{"compound": "MoSi2", "space_group": "#139", "system": "La dissolved, rich limits set by the pure elements or spontaneous vacancies, ignoring other compounds", "method": "optB86b-vdW on r²SCAN geometries", "remark": "the same calculation in r2SCAN missed its lab check; may not be converged with the cell's size; this route is in doubt", "activation energy for Si-vacancy-mediated diffusion at equilibrium under Mo-rich conditions, referenced to the most stable site [eV]": 1.14, "equilibrium activation energy Q for diffusion via Si vacancies in the Si-rich limit, measured from its lowest-energy site [eV]": 1.82}